{"compound": "aqueous conversion of [Fe(C4H4O6)(H2O)3] (octahedral, quintet, ligand bound by 1 alcohol OH and 2 carboxyl O, protonated at alcohol O and coordinated alcohol O) to [Fe(C4H4O6)(H2O)5] (octahedral, quintet, ligand bound by 1 carboxyl O, protonated at alcohol O ×2)", "system": "balanced by liquid water; ligand, in any protonation state: L-tartrate", "method": "ωB97M-V/SMD//B3LYP-D4 with 12 explicit outer waters and a learned potential's vibrations", "remark": "not checked against measurements; unsure by about 10 kJ/mol", "standard Gibbs energy change at 25 °C [kJ/mol]": 8.0}
{"compound": "ferroelectric o-phase (Pca21) Hf0.5Zr0.5O2 (111) layer between two grounded Ru (0001) contacts", "system": "film thickness 6 cation planes, ordered cation arrangement, misfit strain taken up by hcp Ru, sharp interfaces, no domain walls, P measured from cubic fluorite, N-rich upper interface (+1/2 per outermost cation), P toward the lower interface", "method": "r2SCAN+rVV10", "remark": "not checked against measurements", "out-of-plane electric field in the film (negative if it opposes the polarization) [MV/cm]": -0.6}